Be2GaPTe2 in P63mc | DFT-r2SCAN | compression modulus: 67 GPa
PtS-type platinous oxide | DFT-r2SCAN | compression modulus: 211 GPa
DyNiSn in Pnma, #62 | DFT-r2SCAN | compression modulus: 99 GPa
Al4Mo3O3N6 in P321, #150 | DFT-r2SCAN | compression modulus: 270 GPa
CeRu2Si2 in I4/mmm | DFT-r2SCAN | compression modulus: 138 GPa
CsNa3Th2F12 in R3 | DFT-r2SCAN | compression modulus: 22 GPa
EuZrN2 in Fd-3m, #227 | DFT-r2SCAN | compression modulus: 180 GPa
Tl2Ba3Se4 in P-3m1, #164 | r2SCAN+rVV10 | compression modulus: 32 GPa
CaCd2S3 in P-3m1, #164 | r2SCAN+rVV10 | compression modulus: 77 GPa
LiLuZnAs2 in P3m1, #156 | DFT-r2SCAN | compression modulus: 72 GPa
Tm2Ti2O5Te2 in I4/mmm, #139 | r2SCAN+rVV10 | compression modulus: 62 GPa
SrNi4Si2 in I4/mcm, #140 | DFT-r2SCAN | compression modulus: 144 GPa
Be11C4N2 in C2/m, #12 | r2SCAN+rVV10 | compression modulus: 167 GPa
ZnMoN2 in P63/mmc, #194 | DFT-r2SCAN | compression modulus: 272 GPa
YOs2 in Fd-3m, #227 | DFT-r2SCAN | compression modulus: 225 GPa
LaB3C3 clathrate | DFT-PBE | compression modulus: 248 GPa